Compound, Symmetry, Case, Functional, Remark, Result
Sr2MgMoO6, I4/m, "Al on Mg's site, in the growth that favours it most", r2SCAN with HSE06 band edges, further charges may be stable, defect formation energy E^f for a mid-gap Fermi level -1.41 eV
Mg2AuGaSe4, I-42m, "(001)-oriented surface, half a layer of Mg termination above 2 Se", r2SCAN+rVV10, -, "Mg surface-atom displacement along the outward normal, referenced to the slab center -2.20 Å"
ScZn12, I4/mmm, "(110) surface, ending in half a plane of Zn over 2 Zn and 2 Zn", r2SCAN, -, specific surface energy 1.3 J/m2
Sc7Ge2Te2, Imm2, -, r2SCAN, -, ΔEf -0.9 eV/atom
Sr2ZnWO6, P21/c, -, r2SCAN with HSE06 band edges, "only lower bounds; The perfect crystal gains by a distortion that a defect or a carrier set off in another calculation, so it is probably unstable at 0 K, and these numbers are for the undistorted form", p-type pinning level above the valence band edge 1.75 eV; n-type doping limit (E_CBM − EF) 0.51 eV
ordered CdTe0.2S0.8, I-4m2, "Cd and Te on each other's sites, charge: 0", r2SCAN+rVV10, "ends as another defect, in which an exchanged atom lies far from the site that it was given", energy required to interchange two atoms on nearby lattice sites 3.04 eV
Zn4V2O9, P21, "Al on Zn's site, site 2a at 0.28 0.7 0.39", r2SCAN with HSE06 band edges, further charges may be stable, photoluminescence linewidth at room temperature for recombination of a valence-band hole with the defect in charge state 0 0.61 eV
Th2Au, I4/mcm, "(110)-oriented surface, half a layer of Th termination above Th", r2SCAN, -, "Th surface-atom displacement along the outward normal, referenced to the slab center -0.35 Å"
CuC2NH2Br, P-1, "(01-1) surface, ending in H over Br", r2SCAN+rVV10, -, specific surface energy 0.1 J/m2
MgSnP2, I-42d, C on P's site, r2SCAN with HSE06 band edges, further charges may be stable, trap level Et − Ev (-/0) 0.34 eV; trap depth Ec − Et (-/0) 1.76 eV
BaCr0.75Co0.25P2O7, P-1, random alloy, r2SCAN+U, -, mean nearest-neighbor Cr–O bond distance 2.12 Å; mean nearest-neighbor Co–O bond distance 2.07 Å
BAs, -, "Ag_i migration, zinc-blende, q = +1", RPA+ on HSE06's orbitals, this method missed its lab check, three-dimensional diffusion barrier 1.13 eV